Computed values

Q: What does HSE06 give for the (11-20) surface of Cd3HgS2Te2 (P3m1) (4.4 Å film)?
A: The computed electronic band gap is 2.92 eV.

Q: What does PBEsol give for the (110) surface plane of tetragonal Ti3Fe4Ga intermetallic (P4/mmm, No. 123) (6.2 Å film)?
A: The specific surface energy is 2.61 J m⁻².

Task: estimate the optB86b-vdW result for the (11-20) surface of Co2AgAl4 (R-3m) (7.0 Å film).
Answer: net magnetic moment μ 0.23 Bohr magnetons per atom

Q: What does r2SCAN give for the (100) surface plane of tetragonal SrCd2Ge2 (strontium cadmium germanide) (I4/mmm, No. 139) (6.7 Å film)?
A: The average nearest-neighbor distance ⟨dNN⟩ is 2.789 Å, the z_max − z_min of the slab's atomic positions is 4.903 Å and the closest atom–atom distance is 2.461 Å.